DFT results

[r2SCAN+rVV10] Cs2NaAsBr6 (Fm-3m): cesium electric field gradient (Vzz) = 0.00 ×10²¹ V/m², sodium electric field gradient (Vzz) = 0.00 ×10²¹ V/m², arsenic electric field gradient (Vzz) = 0.00 ×10²¹ V/m², bromine electric field gradient (Vzz) = 30.6 ×10²¹ V/m², ηQ(Br) = 0.00, magnitude of the Br quadrupole coupling constant = 228 MHz
[r2SCAN] La2Co2SnC (Immm, #71): lanthanum electric field gradient (Vzz) = 10.2 ×10²¹ V/m², ηQ(La) = 0.33, magnitude of the La quadrupole coupling constant = 50.7 MHz, highest nuclear quadrupole resonance frequency of lanthanum = 10.7 MHz, cobalt electric field gradient (Vzz) = 1.56 ×10²¹ V/m², ηQ(Co) = 0.91
[r2SCAN+rVV10] C10H13NO3 (P-1, #2): nitrogen electric field gradient (Vzz) = 4.57 ×10²¹ V/m², ηQ(N) = 0.52, magnitude of the N quadrupole coupling constant = 2.26 MHz, highest nuclear quadrupole resonance frequency of nitrogen = 1.99 MHz
[r2SCAN] Zn4MnS5 (Cm): manganese electric field gradient (Vzz) = -0.80 ×10²¹ V/m², ηQ(Mn) = 0.13, magnitude of the Mn quadrupole coupling constant = 6.36 MHz, highest nuclear quadrupole resonance frequency of manganese = 1.90 MHz
[r2SCAN] Na2YIO6 (P21/c, #14): iodine electric field gradient (Vzz) = -0.54 ×10²¹ V/m², ηQ(I) = 0.81, magnitude of the I quadrupole coupling constant = 9.05 MHz, highest nuclear quadrupole resonance frequency of iodine = 2.47 MHz
[r2SCAN] Zr2Ag2Zn15 (R-3m): zirconium electric field gradient (Vzz) = -0.45 ×10²¹ V/m², ηQ(Zr) = 0.00, magnitude of the Zr quadrupole coupling constant = 1.92 MHz, highest nuclear quadrupole resonance frequency of zirconium = 0.575 MHz, silver electric field gradient (Vzz) = -0.35 ×10²¹ V/m², ηQ(Ag) = 0.00
[r2SCAN] Y2Pd15Ag2 (R-3m): yttrium electric field gradient (Vzz) = 6.39 ×10²¹ V/m², ηQ(Y) = 0.00, silver electric field gradient (Vzz) = 5.70 ×10²¹ V/m², ηQ(Ag) = 0.00
[r2SCAN] VNi2Pt2 (C2/m, #12): vanadium electric field gradient (Vzz) = 1.90 ×10²¹ V/m², ηQ(V) = 0.10, magnitude of the V quadrupole coupling constant = 2.38 MHz, highest nuclear quadrupole resonance frequency of vanadium = 0.511 MHz, nickel electric field gradient (Vzz) = -1.62 ×10²¹ V/m², ηQ(Ni) = 0.92
[r2SCAN] YMn4Ga4Al4 (I4/mmm, #139): gallium electric field gradient (Vzz) = -7.17 ×10²¹ V/m², ηQ(Ga) = 0.29, magnitude of the Ga quadrupole coupling constant = 29.7 MHz, highest nuclear quadrupole resonance frequency of gallium = 15.0 MHz, aluminum electric field gradient (Vzz) = 3.08 ×10²¹ V/m², ηQ(Al) = 0.90
[r2SCAN] ordered Mg0.8Zn0.2Pd (P4/mmm, #123): zinc electric field gradient (Vzz) = -1.45 ×10²¹ V/m², ηQ(Zn) = 0.00, magnitude of the Zn quadrupole coupling constant = 4.28 MHz, highest nuclear quadrupole resonance frequency of zinc = 1.28 MHz
[r2SCAN] KGeIO6 (P312, #149): potassium electric field gradient (Vzz) = -2.69 ×10²¹ V/m², ηQ(K) = 0.00, magnitude of the K quadrupole coupling constant = 3.92 MHz, highest nuclear quadrupole resonance frequency of potassium = 1.96 MHz, germanium electric field gradient (Vzz) = 1.54 ×10²¹ V/m², ηQ(Ge) = 0.00
[r2SCAN] SrAu3Al2 (Cmcm, #63): strontium electric field gradient (Vzz) = 2.02 ×10²¹ V/m², ηQ(Sr) = 0.44, magnitude of the Sr quadrupole coupling constant = 14.9 MHz, highest nuclear quadrupole resonance frequency of strontium = 2.44 MHz, aluminum electric field gradient (Vzz) = -1.08 ×10²¹ V/m², ηQ(Al) = 0.74